ordered PbTe0.5S0.5 (11-20) (space group R-3m, No. 166), d_slab = 10.9 Å
functional: optB88-vdW
CBM depth below vacuum: 4.3 eV